RPBE at r2SCAN's lattice run on 4H-SiC (P63mc), vanadium (V, which isn't a vacancy) on Si's site next to interstitial F, 4H polytype, charge +1, Cs symmetry (remark: further local modes may be missing) finished: bond length r(F–C) in the defect centre = 1.467 Å